crystal & space group & case & method & result \\
\hline
HfSnS3Te & Cm & - & r2SCAN+D3(BJ) & density of states within about 0.4 eV of the Fermi level 0.076 states/eV per atom \\
ordered Sn$_{0.5}$Ge$_{0.2}$Si$_{0.3}$ & No. 44 & neutral $\mathrm{V_{Ge}}$ (site 1 of 2), supercell of 30 atoms & r2SCAN+D3(BJ)-ATM & density of states within about 0.4 eV of the Fermi level 0.193 states/eV per atom \\
Co2FeSi & Fm-3m & Cu substituting for Co, 1 in 16 & r2SCAN+rVV10 & density of states within about 0.4 eV of the Fermi level 0.316 states/eV per atom; spin polarisation near the Fermi level -12.18 %; net spin moment of the cell 45.78 μB; largest spin moment on one atom 3.120 μB \\
TaNb$_4$VN$_6$ & No. 146 & neutral $\mathrm{Vac_{Ta}}$, supercell of 48 atoms & HSE06 & density of states within about 0.4 eV of the Fermi level 0.177 states/eV per atom \\
Zr$_3$Ti$_2$NbN$_6$ & No. 156 & $\mathrm{C_{N}}$ (site 3 of 6), x_C = 4.17% & OFR2 & density of states within about 0.4 eV of the Fermi level 0.380 states/eV per atom \\
Fe$_4$Pt$_3$Ni$_7$ & No. 123 & $\mathrm{Mn_{Ni}}$ (site 1 of 4), x_Mn = 14.3% & r²SCAN & density of states within about 0.4 eV of the Fermi level 0.793 states/eV per atom; spin polarisation near the Fermi level -48.62 %; net spin moment of the cell 20.58 μB; largest spin moment on one atom 3.743 μB \\
Si$_3$CGe$_2$ & No. 8 & neutral $\mathrm{V_{C}}$, supercell of 36 atoms & r²SCAN & density of states within about 0.4 eV of the Fermi level 0.127 states/eV per atom \\
Mg$_{15}$Si & No. 187 & neutral $\mathrm{N_{i}}$, supercell of 48 atoms & HSE06 & density of states within about 0.4 eV of the Fermi level 0.340 states/eV per atom \\
Ti$_2$Co$_3$NiSi$_3$Ge & No. 1 & - & r²SCAN & density of states within about 0.4 eV of the Fermi level 0.640 states/eV per atom; energy of mixing from Ti2Co3NiSi4 and Ti2Co3NiGe4 in the C222 structure 1.388 meV/atom \\
BaMgAg & No. 69 & - & LDA & density of states within about 0.4 eV of the Fermi level 0.710 states/eV per atom \\
Ti$_2$AlC MAX phase & No. 194 & - & r2SCAN+rVV10 & density of states within about 0.4 eV of the Fermi level 0.363 states/eV per atom \\
Ta$_4$Mo$_3$Ir & No. 47 & - & TPSS & density of states within about 0.4 eV of the Fermi level 0.553 states/eV per atom \\
ZrCl & - & neutral $\mathrm{Cl_{Zr}}$ in a sheet, supercell of 36 atoms & r²SCAN & density of states within about 0.4 eV of the Fermi level 0.444 states/eV per atom \\
Ru$_3$Ge$_7$ & No. 229 & neutral $\mathrm{V_{Ru}}$, supercell of 40 atoms & r²SCAN & density of states within about 0.4 eV of the Fermi level 0.301 states/eV per atom \\
ScTiSnN & No. 186 & - & PBEsol & density of states within about 0.4 eV of the Fermi level 0.501 states/eV per atom \\
rocksalt NpP & - & $\mathrm{Hf_{Np}}$, 1-in-16 replacement & LDA & density of states within about 0.4 eV of the Fermi level 2.868 states/eV per atom; spin polarisation near the Fermi level 80.21 %; net spin moment of the cell 51.32 μB; largest spin moment on one atom 3.024 μB \\